Calculated properties

FeB(001) (Pnma) (3.9 Å thick) was studied in LDA, where its work function φ equals 5.14 eV. In the lab, FeB (Pnma) shows a work function of 3.6 eV.
The (100) surface of Cu3Al (Pmmn) (4.2 Å film) was studied in PBE, where its work function φ equals 4.59 eV.
B20 CoSi(001) (P213) (8.9 Å thick) was studied in r2SCAN, where its work function φ equals 4.54 eV. In experiments on CoSi (P213), the work function is 4.87 eV (polycrystal).
Within PBEsol, a (001) film of Co (about 14 Å thick, with Ni for the outermost Co) is found to have a work function φ of 4.92 eV.
Within r2SCAN, Al4ZnNi(100) (I422) (6.0 Å thick) is found to have a work function φ of 4.44 eV.
NiIrGeSi(010) (Pmc21) (11.8 Å thick) was studied in PBEsol, where its work function φ equals 4.86 eV.
Al4CuRu(100) (I422) (5.9 Å thick) was studied in r2SCAN, where its work function φ equals 4.37 eV.
Fe2O3(10-11) (R-3c) (5.8 Å thick) was studied in r2SCAN (remark: doubtful), where its work function φ equals 5.31 eV. As measured, Fe2O3 (γ, spinel type, Fd-3m) has a work function of 3.9 eV.
Within r2SCAN, NiCoSi2(010) (Pmn21) (5.2 Å thick) is found to have a work function φ of 5.04 eV.
Within r2SCAN, the (001) surface of ZrVP (Pnma) (3.9 Å film) is found to have a work function φ of 3.86 eV.
Within r2SCAN, the (10-10) surface of TaMo3N4 (P-3m1) (12.3 Å film) is found to have a work function φ of 4.66 eV.
A sheet of Zn2NCl (R3m) (3 layers) was studied in PBE+D3(BJ) (remark: doubtful), where its work function φ equals 3.42 eV.